When Pt on Ga's site in zinc-blende GaAs (F-43m) (charge +1, spin 1, about Cs symmetry, nucleus: As with 4 Ga at 2.45 to 2.46 Å, 6.16 Å from the atom with the most spin, mean of 2 alike) is calculated with r2SCAN on HSE06 geometries (remark: the ground state is unsure; sensitive to the k-mesh; the isotropic part lacks core polarization; in a test radical the isotropic part was over 25% off the all-electron value), the A$_{iso}$(⁷⁵As) is 22.7 MHz and the ⁷⁵As anisotropic hyperfine constant b (A∥ = a + 2b) is 4.91 MHz.